Calculated properties

DFT-PBEsol predicts that the (010) surface of ScO2 in C2/m (5.0 Å film) has a CBM depth below vacuum of 1.93 eV.
DFT-HSE06 predicts that Sc5GeS4 (110) in #87 (slab thickness = 11.7 Å) (remark: doubtful: it includes the strain energy of another functional's geometry) has a γ_surf of 0.86 J m⁻².
DFT-r2SCAN predicts that a neutral Ti vacancy (15-fold site) in Ti10VSb5 in C2 (32-atom cell) has a mean outward NN displacement Δr around the defect of 0.017 Å and a largest atomic shift in the host crystal of 0.110 Å.
DFT-HSE06 gives the (001) surface of CrCo4 in I4/m (3.4 Å film) a computed energy band gap of 0.00 eV.
DFT-HSE06 predicts that Au substituting for Mg in MgZn5SeTe5 in P3m1 (1 in 4) has a substitution energy of 3.53 eV.
DFT-r2SCAN gives Y4S3O4 in #38 a ΔHf of -3.22 eV/atom.
DFT-HSE06 gives a film, in (100) orientation, of Tc2P3 (thickness of about 10 Å, with substitution of the outermost P by As) a computed energy band gap of 0.00 eV.
DFT-PBEsol gives the (010) surface of Sc6BiSe3 in P21/m (7.7 Å film) an E_vac − EF of 3.42 eV.
TM gives Hg5S3Se2 (100) in #5 (slab thickness = 18.9 Å) an ionization potential (IP) of 5.71 eV.
DFT-HSE06 gives Zn2SeTe (110) in #122 (slab thickness = 6.2 Å) a computed energy band gap of 2.66 eV. Measurements on bulk ZnSe0.5Te0.5 (alloy, F-43m) find a band gap of 2.3 eV.
DFT-PBEsol gives MnRu5 in Amm2 a DOS within ~0.4 eV of EF of 0.904 states/eV per atom.
DFT-PBEsol gives a neutral Cd interstitial in Cd3HgSe4 in Pm (under -1.2% of biaxial strain in the (100) plane ({0001} on the underlying hexagonal axes), 32-atom cell) (remark: doubtful: a label or description may not fit the structure that was computed) a largest atomic shift in the host crystal of 2.716 Å.
DFT (LDA) gives PtTe2 in #164 a DOS within ~0.4 eV of EF of 0.408 states/eV per atom.
DFT-PBEsol gives CsPb2Cl5 in Immm (remark: without LO-TO splitting) a highest Γ-point phonon frequency of 226 cm^-1.
PET-MAD-S 1.6 (machine-learned potential) predicts that RhTiBaP2 (100) in #119 (slab thickness = 3.9 Å) has a γ_surf of 1.23 J m⁻².
DFT-HSE06 predicts that NiPt2W (100) in #139 (slab thickness = 9.5 Å) has a DOS within ~0.2 eV of EF of 0.433 states/eV per atom.